transition-state theory on r²SCAN+rVV10 run on bare ruthenium(0001), reaction Al(iBu)3 → Al(iBu)2* + iBu* (Al(iBu)3 = triisobutylaluminium) at a full inhibitor layer of (dimethylamino)trimethylsilane (bound by SiMe3(NMe2) → SiC5H14N* + ½ H2; 1.9 per nm²), less one molecule per cell,, 1.57 nm² supercell, gas pressure 10 Pa (remark: not checked against measurements; from a constrained structure, not a true saddle; with estimated vibrations) finished: log10 of the rate constant of the reverse reaction in s⁻¹ at 250 °C = 8.1, log10 of the probability of reaction per gas-surface collision at 250 °C = 0.0
transition-state theory on rev-vdW-DF2//r²SCAN+rVV10 run on TiN(111) capped by 1 ML O in the next-layer N positions, with one in three O bearing H, reaction O-H* + Mo(cht)(CO)3 → O-Mo(CO)3(cht·H)* (Mo(cht)(CO)3 = tricarbonyl(cycloheptatriene)molybdenum), 0.93 nm² supercell, gas pressure 10 Pa (remark: this method missed its lab check on sticking probabilities; a higher saddle may lie on the way; a lower path may exist; a structure isn't fully relaxed; crowded by its periodic images) finished: log10 of the rate constant of the reverse reaction in s⁻¹ at 250 °C = 5.4
transition-state theory on rev-vdW-DF2//r²SCAN+rVV10 run on bare molybdenum(110), reaction MoO2Cl2 → MoOCl2* + O* at a full inhibitor layer of hexanethiol (bound by HexSH → C6H13S* + ½ H2; 5.9 per nm²), less one molecule per cell,, 1.54 nm² supercell, gas pressure 10 Pa (remark: not checked against measurements; from a constrained structure, not a true saddle; the inhibitors move aside, over an unknown barrier; the reference layer relaxed to a lower form; the top may be a constrained point on the way into the layer; with estimated vibrations) finished: log10 of the rate constant of the reverse reaction in s⁻¹ at 400 °C = -13.3, log10 of the probability of reaction per gas-surface collision at 400 °C = -5.0
transition-state theory on ωB97M-V//r²SCAN+rVV10 run on amorphous HfO2 with 6.7×10¹⁴ OH/cm², reaction Hf(NMe2)4 → HfC8H24N4(H)* (in which the surface's O-H bond parts, with what it took from the surface in brackets; Hf(NMe2)4 = tetrakis(dimethylamido)hafnium) at a full inhibitor layer of p-toluidine (bound by toluidine + OH* → C7H8N* + H2O; 4.2 per nm²), 1.19 nm² supercell, gas pressure 10 Pa (remark: not checked against measurements; a higher saddle may lie on the way; a product has no bond to the surface, and might desorb; one patch of a glass that a learned potential made; other bonds change too; with estimated vibrations) finished: log10 of the rate constant of the reverse reaction in s⁻¹ at 250 °C = -0.6
transition-state theory on r²SCAN+rVV10 run on bare tungsten(110), reaction WF6 → WF5* + F* at a full inhibitor layer of acetic acid (bound by AcOH → C2H3O2* + ½ H2; 7.4 per nm²), 1.48 nm² supercell, gas pressure 10 Pa (remark: not checked against measurements; from a constrained structure, not a true saddle; the inhibitors move aside, over an unknown barrier; the top may be a constrained point on the way into the layer; with estimated vibrations) finished: log10 of the rate constant of the reverse reaction in s⁻¹ at 400 °C = -1.2
transition-state theory on r²SCAN+rVV10 run on bare Cu(100), reaction HfCp(NMe2)3 → Hf(C5H5)(NMe2)2* + NMe2* (HfCp(NMe2)3 = (cyclopentadienyl)tris(dimethylamido)hafnium), 1.01 nm² cell, gas at 10 Pa (remark: this method missed its lab check on sticking probabilities; crowded by its periodic images) finished: log10 of the rate constant of the reverse reaction in s⁻¹ at 250 °C = 2.5
transition-state theory on rev-vdW-DF2//r²SCAN+rVV10 run on amorphous SiO2 with 4.1×10¹⁴ OH/cm², reaction O-H* + Mn(iPr-amd)2 → O-Mn(iPr-amd)* + HiPr-amd (Mn(iPr-amd)2 = bis(N,N'-diisopropylacetamidinato)manganese) at a full inhibitor layer of (dimethylamino)trimethylsilane (bound by SiMe3(NMe2) + H* → SiC3H9* + C2H7N; 2.8 per nm²), less one molecule per cell,, 1.45 nm² supercell, gas pressure 10 Pa (remark: not checked against measurements; one patch of a glass that a learned potential made; the slab has a lower form; with estimated vibrations) finished: log10 of the rate constant of the reverse reaction in s⁻¹ at 250 °C = 5.0, log10 of the probability of reaction per gas-surface collision at 250 °C = -10.0